- P at a subsurface interstitial site of the Si/Ti-terminated TiSi(210) surface, axes b < c < a, 1.0 P atoms/nm², most stable site 2.15 to 4.3 Å deep: rev-vdW-DF2 (remark: metastable, as a structure with a displaced host atom lies over 1 eV lower) wavenumber ν̃ of the lowest of three localised phosphorus vibrations in a static lattice 275 cm^-1, P vibrational frequency (second highest of three modes, frozen lattice) 367 cm^-1, P local vibrational mode (LVM) frequency, highest of three, host frozen 400 cm^-1